First-principles data

Compound	Symmetry	Method	Result
ordered Na0.75Li0.25Br	Pm-3m	r²SCAN	shear modulus (Hill average) 14.71 GPa; Young's modulus (Hill average) 36.59 GPa; highest zone-centre vibration of the computed cell 170.6 cm⁻¹; Poisson's ratio (Hill average) 0.243; longitudinal speed of sound in a polycrystal 3.646 km/s; transverse speed of sound in a polycrystal 2.123 km/s
MgHg2ZnTe4	I-42m	GGA-PBEsol	shear modulus (Hill average) 15.08 GPa; Young's modulus (Hill average) 40.42 GPa; elastic constant C11 55.40 GPa; elastic constant C12 36.61 GPa; elastic constant C13 35.69 GPa; elastic constant C33 52.02 GPa
InBiO4	Cmmm	SevenNet-l3i5 (machine-learned potential)	shear modulus (Hill average) 52.83 GPa; Young's modulus (Hill average) 138.9 GPa; Poisson's ratio (Hill average) 0.315; longitudinal speed of sound in a polycrystal 5.043 km/s; transverse speed of sound in a polycrystal 2.623 km/s; elastic Debye temperature 362.8 K
SrMg2SnSi	I4mm	PET-OMAD-S (machine-learned potential)	shear modulus (Hill average) 26.20 GPa; Young's modulus (Hill average) 65.72 GPa; elastic constant C11 81.65 GPa; elastic constant C12 16.65 GPa; elastic constant C13 31.27 GPa; elastic constant C33 81.10 GPa